Simulation summary

Task: estimate the GGA-PBE result for RuNi (P4/mmm, no. 123) (in the RuIr lattice).
Answer: lowest optical-branch frequency at the BZ center (negative for an imaginary mode) 122.8 cm-1